Calculated properties

## α-cristobalite SiO₂(101) slab with 4.9 single Si–OH groups per square nanometer of surface, reaction O-Zr(NEtMe)2(OH)* + H2O → O-Zr(NEtMe)(OH)2* + HNEtMe (co-reactant's ligand exchange; following O-H* + Zr(NEtMe)4 → O-Zr(NEtMe)3* + HNEtMe and then O-Zr(NEtMe)3* + H2O → O-Zr(NEtMe)2(OH)* + HNEtMe; the grafted Zr is bonded to one O and one OH of the surface), 1.63 nm² supercell
r2SCAN+rVV10 results
top of the slab's occupied states referenced to vacuum after the step once any gaseous product has left: -5.45 eV
E_LUMO − E_vac of the slab after reaction, with any gaseous byproduct removed: -1.41 eV
net change over the step in the simulation cell's out-of-plane dipole (positive outwards, initial surface to final surface, any gas-phase product removed): 0.34 e Å